Computed values

We ran AMSET without the carriers' screening of phonons (r2SCAN's bands fitted to HSE06's, with spin-orbit coupling) on Ga2Te5 [I4/m, No. 87] (temperature: 600, bands: hse06, carriers: holes, doping: 19) and found that its fraction of hole scattering due to polar phonons in the pure crystal at 600 K is 87 %, its polar optical phonon scattering rate of holes in the pure crystal at 600 K is 124.7 per ps, its AMSET-predicted p-type electrical conductivity at a carrier density of 10¹⁹ cm⁻³ and T = 600 K is 34 S/cm and its S (AMSET, p = 10¹⁹ cm⁻³, T = 600 K) is 482 uV/K.